At the MGGAC level, Se incorporated on the Te sublattice (Se_Te) (site 6 of 7) in Mo₂W₂STe₇ (P1) (1 in 14) shows a calculated widest gap near the Fermi level of 0.724 eV and a calculated gap between filled and empty levels of 0.724 eV.

According to PBEsol, the (001) surface plane of ScBaTe₃ (C2/m) (8.1 Å film) has a calculated smallest direct gap of 0.562 eV.